Simulation summary

r²SCAN+rVV10 run on LaAuCuGa₂ intermetallic (space group P4/nmm), (110) face, 8.7-Å-thick slab finished: work function = 3.96 eV
r2SCAN run on Ta3VO10 (space group P1) finished: formation energy = -2.93 eV/atom